Simulation summary

At the r²SCAN level, Pt3TaMg2Sb3 (space group Cc) shows a r²SCAN bandgap excluding SOC of 0.23 eV.

According to r²SCAN, SnGa2K2 (space group I4/mmm) has a plasma frequency ωp of 1.80 eV, a Fermi-surface rms average of vF of 4.13 ×10⁵ m/s, a ρ·λ of 67.0 ×10⁻¹⁶ Ω m², a plasma frequency along the direction where it is lowest of 1.41 eV, a largest principal plasma frequency of 2.39 eV and a ρ × λ (best axis) of 43.7 ×10⁻¹⁶ Ω m².

At the r²SCAN level, K3Tl3CoO8 (space group R-3m) shows a calculated Eg (direct) of 0.44 eV and a calculated Eg^SOC of 0.33 eV.

According to r²SCAN, MnCrAs (space group F-43m) has a calculated bandgap of 0.00 eV.

At the r²SCAN level, Sc2Rh3Si (space group P63/mmc) shows a CIELAB lightness L* of 81, a CIE 1976 a* coordinate of -1, a b* of -1 and a CIE 1976 a,b chroma of 1.

According to r2SCAN+U+rVV10 shifted to the HSE06 gap, Cs2InVBr6 (space group Fm-3m) has an α_dir(589 nm) of 0.078 per μm and an ideal solar cell efficiency for a 0.5 μm thick absorber with direct absorption only of 11.5 %.

At the r²SCAN level, Sc5MgIr4 (space group P4/mmm) shows a shear elastic modulus of 48.5 GPa, an elastic modulus of 126 GPa, a Poisson's ratio σ of 0.30, a ρ_calc of 9.46 g/cm³, a bulk modulus under hydrostatic loading of 96.2 GPa and an elastic anisotropy index Aᵁ of 2.1.

According to r²SCAN, K2Ba(CO3)2 (space group R-3m) has an electron DOS mass mde of 0.76 m_0, an effective DOS Nc (T = 300 K) of 1.7e+19 cm^-3, an energy of the next conduction band above the lowest one of 1.81 eV, a hole effective mass of 3.1 m_0, a hole DOS effective mass of 4.2 m_0 and a 300 K effective density of valence-band states NV of 2.2e+20 cm^-3.

At the r²SCAN level, ZnNiCe (space group P-62m) shows a Ce 5d orbital occupancy per atom of 2.9, an EF-referenced center of mass of the occupied Ce 5d partial DOS of -2.24 eV, a Ce 4f orbital occupancy per atom of 1.1, an EF-referenced center of mass of the occupied Ce 4f partial DOS of -0.69 eV, a Ni 3d orbital occupancy per atom of 8.9 and an EF-referenced center of mass of the occupied Ni 3d partial DOS of -2.06 eV.

At the r2SCAN+rVV10 level, C11H9N3O2 (space group P21) shows a H–N nearest-neighbor distance of 1.01 Å, a C–H nearest-neighbor distance of 1.08 Å, a C–O nearest-neighbor distance of 1.23 Å, a N–N nearest-neighbor distance of 1.31 Å, a C–N nearest-neighbor distance of 1.32 Å and a C–C nearest-neighbor distance of 1.35 Å.

At the HSE06 level, Rb2CsI2Br (space group I4/mmm) shows a calculated bandgap of 4.92 eV.

At the r2SCAN+rVV10 level, SrCaLa2S4 (space group P2/m) shows an absorptive part of the interband relative permittivity at 0.5 eV of 2.7, an absorptive part of the interband relative permittivity at 0.75 eV of 5.3, an absorptive part of the interband relative permittivity at 1 eV of 4.9, an absorptive part of the interband relative permittivity at 1.25 eV of 1.7, an absorptive part of the interband relative permittivity at 1.5 eV of 1.1 and an absorptive part of the interband relative permittivity at 2 eV of 1.7.